According to optB88-vdW, Cd3PbSe4 in R3m, No. 160 has a V/N of 31.8 Å³ per atom.
According to PET-MAD-S 1.6 (machine-learned potential), CuAuIn2S4 in I-4, No. 82 has a V/N of 22.6 Å³ per atom.
At the DFT (LDA) level, YSc2C2 in P-3m1, No. 164 shows a V/N of 17.1 Å³ per atom.
At the DFT (r2SCAN) level, Al2InGaNSb3 in Amm2 shows a V/N of 27.5 Å³ per atom.
According to HSE03+SOC, Mo4IrPt3 in Amm2, No. 38 has a V/N of 14.8 Å³ per atom.
According to DFT (LDA), CaYPdAg in F-43m, No. 216 has a V/N of 21.0 Å³ per atom.
At the DFT (r2SCAN) level, La4P3Sb in Cmmm shows a V/N of 29.7 Å³ per atom.
According to r²SCAN+SOC, Cu6SnWSe4S4 in Imm2, No. 44 has a V/N of 21.1 Å³ per atom.
At the DFT (r2SCAN) level, CaCo2BP in I4mm, No. 107 shows a V/N of 13.4 Å³ per atom.
At the DFT-PBEsol level, TaNb3As2P2 in Cm, No. 8 (-2.4% biaxial strain in the (001) plane) shows a V/N of 15.9 Å³ per atom.
According to MACE-MPA-0 (machine-learned potential), RuIr2 in Cmcm, No. 63 has a V/N of 14.2 Å³ per atom.
According to HISS, HfP2 in P6/mmm has a V/N of 15.8 Å³ per atom.